We ran PBE0-D3(BJ) on gaseous F2 and found that its F-F distance is 1.38 Å.